Calculated properties

hydroxylated (101) face of α-cristobalite SiO$_{2}$ with 4.9 OH nm⁻² present as single silanols, band of the rock of CH3 bonded to Si (mixed with the antisymmetric Si-C stretch of CH3 bonded to Si; the 2nd highest in wavenumber of 3 such; 2 modes per cell) at the reacting site before the step O-SiMe3* + MgCp2 → O-Mg(C5H5)* + Si(C5H5)Me3 (earlier: SiMe3(NMe2) binds at O-H and loses NMe2 as HNMe2), supercell cross-section 1.6 nm²; DFT-PBEsol (remark: not checked against measurements; rough, from few k-points); in-plane IR intensity per cell (x + y) 97 km/mol